Simulation summary

La6Pd3ZnSn2 [Amm2] by r²SCAN -> magnetization M 0.00 μB per atom
ScZrBi2 [Pnnm] by r²SCAN+rVV10 -> magnetization M 0.00 μB per atom
GaZr4N4 [P4mm] by r²SCAN -> magnetization M 0.00 μB per atom
PtSn4 [P3121] by r²SCAN -> magnetization M 0.00 μB per atom